Calculated properties

When cubic Si3N4 is calculated with PBE, the energy relative to the P63/m phase is 84.79 meV per atom.